Computed values

AgAu3Hg4Se2S2 (P1) by r2SCANh (remark: doubtful: it includes the strain energy of another functional's geometry) → enthalpy of mixing ΔH_mix from the P-1 end members AgAu3Hg4S4 and AgAu3Hg4Se4 1.233 meV atom⁻¹
AgAu3Hg4SeS3 (P1) by r2SCANh (remark: doubtful: it includes the strain energy of another functional's geometry) → enthalpy of mixing ΔH_mix from the P-1 end members AgAu3Hg4S4 and AgAu3Hg4Se4 1.377 meV atom⁻¹